When ZrSnSe4 [P-3m1] (wavelength: 780, thickness: 2000, diameter: 20, bias: 3, gap: HSE06, bands: semilocal) is calculated with a photodiode's simulation (drift-diffusion, with HSE06's gap and AMSET on r²SCAN's bands), the quantum efficiency under 780 nm illumination is 0.00 % and the bandwidth-efficiency product is 0.00 GHz.